Simulation summary

[HSE06 on r²SCAN geometries] amorphous InGaZnO_x (In/Ga/Zn molar ratio 3/2/1), O atom (neighbours Zn at 1.96 Å (which has 3 O), In at 2.12 Å (5 O), In at 2.25 Å (5 O), In at 2.26 Å (6 O); 2.36 Å from the defect) at an O vacancy holding one H (charge 0; as H on metal; the missing O was bonded to 1 In, 1 Ga and 2 Zn; nearest metals Zn at 1.9 Å, Ga at 1.9 Å, Zn at 2.4 Å, In at 2.4 Å and Ga at 2.6 Å) (remark: a learned potential made the glass; this form is never the stable one in HSE06): net s spin on the atom (in its PAW sphere) = 0.004 electrons, net p spin on the atom (in its PAW sphere) = 0.050 electrons
[LAK on r²SCAN geometries] a-Ga-Zn-O (cation ratio Ga:Zn = 2:1), O atom (neighbours Ga at 1.83 Å (which has 4 O), Ga at 1.86 Å (3 O), Zn at 2.09 Å (5 O); 3.73 Å from the defect) at an O vacancy holding one H (charge 0; as H on metal; the missing O was bonded to 2 Ga and 1 Zn; nearest metals Ga at 1.8 Å, Ga at 2.0 Å, Zn at 2.4 Å, Ga at 3.6 Å and Ga at 3.6 Å) (remark: a learned potential made the glass; it may ionize in a larger cell; this form is never the stable one in HSE06): net s spin on the atom (in its PAW sphere) = 0.009 electrons, net p spin on the atom (in its PAW sphere) = 0.060 electrons
[LAK on r²SCAN geometries] InGaZnO4 (amorphous, quench rate = 270 K/ps), O atom (neighbours Ga at 1.83 Å (which has 4 O), Zn at 1.93 Å (4 O), In at 2.14 Å (4 O); 2.96 Å from the defect) at an O vacancy holding one H (charge 0; as H on metal; the missing O was bonded to 2 In and 2 Zn; nearest metals Zn at 1.7 Å, Zn at 1.8 Å, Ga at 2.7 Å, In at 2.7 Å and Ga at 3.3 Å) (remark: a learned potential made the glass; it may ionize in a larger cell; this form is never the stable one in HSE06): net s spin on the atom (in its PAW sphere) = 0.014 electrons, net p spin on the atom (in its PAW sphere) = 0.091 electrons
[r²SCAN] a-In-Zn-O (cation ratio In:Zn = 5:1), In atom (neighbours O at 2.04, 2.08, 2.08 and 2.18 Å; H at 2.43 Å; nearest metal In at 2.99 Å; 2.21 Å from the defect) at an O vacancy holding one H (charge 0; as H on metal; the missing O was bonded to 3 In; nearest metals In at 2.1 Å, In at 2.1 Å, In at 2.2 Å, In at 3.1 Å and Zn at 3.5 Å) (remark: a learned potential made the glass; the structure isn't a minimum in HSE06; it may ionize in a larger cell; this form is never the stable one in HSE06): net s spin on the atom (in its PAW sphere) = 0.023 electrons, net p spin on the atom (in its PAW sphere) = 0.025 electrons, net d spin on the atom (in its PAW sphere) = 0.015 electrons
[LAK on r²SCAN geometries] amorphous Ga-Zn oxide (Ga:Zn = 1:5), O atom (neighbours Ga at 1.82 Å (which has 3 O), Ga at 1.86 Å (4 O), Zn at 1.96 Å (4 O); 3.21 Å from the defect) at an O vacancy holding one H (charge 0; as H on metal; the missing O was bonded to 1 Ga and 2 Zn; nearest metals Zn at 1.8 Å, Zn at 2.1 Å, Zn at 2.7 Å, Ga at 2.7 Å and Zn at 2.8 Å) (remark: a learned potential made the glass; this form is never the stable one in HSE06): net s spin on the atom (in its PAW sphere) = 0.006 electrons, net p spin on the atom (in its PAW sphere) = 0.077 electrons
[r²SCAN] a-In-Ga-O (cation ratio In:Ga = 1:1), In atom (neighbours O at 2.06, 2.08, 2.15, 2.24, 2.40 and 2.56 Å; nearest metal Ga at 3.06 Å; 5.25 Å from the defect) at an O vacancy holding one H (charge 0; as H on metal; the missing O was bonded to 3 In and 1 Ga; nearest metals Ga at 2.1 Å, In at 2.5 Å, In at 2.7 Å, In at 3.2 Å and In at 3.2 Å) (remark: a learned potential made the glass; this form is never the stable one in HSE06): net s spin on the atom (in its PAW sphere) = 0.001 electrons, net p spin on the atom (in its PAW sphere) = 0.002 electrons, net d spin on the atom (in its PAW sphere) = 0.001 electrons
[HSE06 on r²SCAN geometries] a-Ga-Zn-O (cation ratio Ga:Zn = 1:2), O atom (neighbours Ga at 1.91 Å (which has 3 O), Ga at 1.92 Å (4 O), Zn at 2.03 Å (5 O), Zn at 2.07 Å (4 O); 3.08 Å from the defect) at an O vacancy holding one H (charge 0; as H on metal; the missing O was bonded to 3 Ga; nearest metals Ga at 1.7 Å, Ga at 1.9 Å, Ga at 2.3 Å, Zn at 3.4 Å and Zn at 3.7 Å) (remark: a learned potential made the glass; it may ionize in a larger cell; this form is never the stable one in HSE06): net s spin on the atom (in its PAW sphere) = 0.011 electrons, net p spin on the atom (in its PAW sphere) = 0.025 electrons
[HSE06 on r²SCAN geometries] amorphous InGaZnO_x (In/Ga/Zn molar ratio 2/3/1), In atom (neighbours O at 2.03, 2.07, 2.09, 2.16 and 2.49 Å; nearest metal Zn at 3.09 Å; 4.51 Å from the defect) at an O vacancy holding one H (charge 0; as H on metal; the missing O was bonded to 2 In and 2 Ga; nearest metals Ga at 2.0 Å, In at 2.1 Å, Ga at 2.2 Å, In at 2.2 Å and Zn at 3.4 Å) (remark: a learned potential made the glass; it may ionize in a larger cell; this form is never the stable one in HSE06): net s spin on the atom (in its PAW sphere) = 0.009 electrons, net p spin on the atom (in its PAW sphere) = 0.004 electrons, net d spin on the atom (in its PAW sphere) = 0.000 electrons
[r²SCAN] a-In-Ga-O (cation ratio In:Ga = 1:5), In atom (neighbours O at 2.16, 2.17, 2.22 and 2.23 Å; nearest metal Ga at 3.14 Å; 4.79 Å from the defect) with the most spin in its sphere at an O vacancy holding one H (charge 0; as H on metal; the missing O was bonded to 1 In and 2 Ga; nearest metals Ga at 1.9 Å, In at 2.2 Å, Ga at 2.3 Å, Ga at 3.1 Å and Ga at 3.5 Å) (remark: a learned potential made the glass; this form is never the stable one in HSE06): net s spin on the atom (in its PAW sphere) = 0.121 electrons, net p spin on the atom (in its PAW sphere) = 0.073 electrons, net d spin on the atom (in its PAW sphere) = 0.007 electrons
[r²SCAN] amorphous In-Ga-Zn oxide (In:Ga:Zn = 1:1:2), O atom (neighbours Ga at 1.88 Å (which has 3 O), Ga at 1.88 Å (4 O), In at 2.17 Å (4 O); 5.83 Å from the defect) at an O vacancy (charge +1; the missing O was bonded to 2 Ga and 1 Zn; nearest metals Ga at 1.9 Å, Zn at 2.3 Å, Ga at 2.4 Å, Zn at 3.1 Å and Ga at 3.5 Å) (remark: a learned potential made the glass; this form is never the stable one in HSE06): net s spin on the atom (in its PAW sphere) = 0.011 electrons, net p spin on the atom (in its PAW sphere) = 0.047 electrons
[LAK on r²SCAN geometries] amorphous In-Ga-Zn oxide (In:Ga:Zn = 10:1:1), In atom (neighbours O at 2.03, 2.22, 2.29 and 2.30 Å; nearest metal In at 3.06 Å; 3.48 Å from the defect) with the most spin in its sphere at an O vacancy holding one H (charge 0; as H on metal; the missing O was bonded to 2 In and 1 Ga; nearest metals Ga at 2.1 Å, In at 2.4 Å, In at 2.8 Å, In at 3.2 Å and In at 3.5 Å) (remark: a learned potential made the glass; it may ionize in a larger cell; this form is never the stable one in HSE06): net s spin on the atom (in its PAW sphere) = 0.205 electrons, net p spin on the atom (in its PAW sphere) = 0.095 electrons, net d spin on the atom (in its PAW sphere) = -0.008 electrons
[LAK on r²SCAN geometries] amorphous In-Ga oxide (In:Ga = 1:2), In atom (neighbours O at 2.09, 2.11, 2.16, 2.18, 2.22 and 2.29 Å; nearest metal Ga at 2.88 Å; 4.66 Å from the defect) at an O vacancy with one H 2.5 Å away (charge 0; as H on metal; the missing O was bonded to 1 In and 3 Ga; the metals nearest to the vacant site are Ga at 1.8 Å, Ga at 2.0 Å, Ga at 2.3 Å, In at 2.6 Å and Ga at 3.2 Å) (remark: a learned potential made the glass; this form is never the stable one in HSE06): net s spin on the atom (in its PAW sphere) = 0.002 electrons, net p spin on the atom (in its PAW sphere) = 0.001 electrons, net d spin on the atom (in its PAW sphere) = 0.000 electrons
[LAK on r²SCAN geometries] amorphous In-Ga-Zn oxide (In:Ga:Zn = 1:3:6), O atom (neighbours Ga at 1.88 Å (which has 4 O), Ga at 1.90 Å (3 O), Ga at 1.94 Å (4 O); 3.78 Å from the defect) at an O vacancy holding one H (charge 0; as H on metal; the missing O was bonded to 1 Ga and 3 Zn; nearest metals Zn at 1.8 Å, Zn at 2.0 Å, Ga at 2.2 Å, Zn at 2.5 Å and Zn at 3.2 Å) (remark: a learned potential made the glass; this form is never the stable one in HSE06): net s spin on the atom (in its PAW sphere) = 0.016 electrons, net p spin on the atom (in its PAW sphere) = 0.080 electrons
[HSE06 on r²SCAN geometries] amorphous InGaZnO_x (In/Ga/Zn molar ratio 3/1/2), H atom (neighbours In at 1.79 Å (which has 4 O), Zn at 2.12 Å (4 O); nearest O at 2.37 and 2.58 Å) at an O vacancy with one H 2.7 Å away (charge 0; as H on metal; the missing O was bonded to 1 In, 1 Ga and 2 Zn; the metals nearest to the vacant site are Ga at 1.7 Å, In at 2.0 Å, Zn at 2.8 Å, Zn at 3.0 Å and Zn at 3.0 Å) (remark: a learned potential made the glass; it may ionize in a larger cell; this form is never the stable one in HSE06): net s spin on the atom (in its PAW sphere) = 0.025 electrons
[r²SCAN] amorphous Ga-Zn oxide (Ga:Zn = 1:1), Ga atom (neighbours O at 1.83, 1.85, 1.86 and 1.88 Å; nearest metal Zn at 3.01 Å; 6.36 Å from the defect) at an O vacancy holding one H (charge 0; as H on metal; the missing O was bonded to 2 Ga and 2 Zn; nearest metals Zn at 1.8 Å, Ga at 2.1 Å, Zn at 2.6 Å, Ga at 2.8 Å and Zn at 3.1 Å) (remark: a learned potential made the glass; it may ionize in a larger cell; this form is never the stable one in HSE06): net s spin on the atom (in its PAW sphere) = 0.004 electrons, net p spin on the atom (in its PAW sphere) = -0.001 electrons, net d spin on the atom (in its PAW sphere) = 0.000 electrons
[HSE06 on r²SCAN geometries] a-In-Zn-O (cation ratio In:Zn = 1:5), O atom (neighbours Zn at 1.98 Å (which has 2 O), Zn at 2.04 Å (4 O), Zn at 2.16 Å (4 O), In at 2.22 Å (5 O), Zn at 2.28 Å (4 O); 3.1 Å from the defect) at an O vacancy holding one H (charge 0; as H on metal; the missing O was bonded to 1 In and 3 Zn; nearest metals Zn at 1.7 Å, Zn at 2.0 Å, Zn at 2.2 Å, In at 2.7 Å and Zn at 3.2 Å) (remark: a learned potential made the glass): net s spin on the atom (in its PAW sphere) = 0.007 electrons, net p spin on the atom (in its PAW sphere) = 0.056 electrons